DFT results

compound, case, theory, remark, reaction barrier measured from the adsorbed reactant [eV], saddle-point energy with respect to the gaseous reactant [eV]
dissociation step EtC5H5(ad) → EtC5H4(ad) + H(ad) on the Ru(10-11) facet, EtCpH: 1-ethylcyclopentadiene, optB88-vdW//rev-vdW-DF2, the same calculation in rev-vdW-DF2 missed its lab check, 0.19, -2.46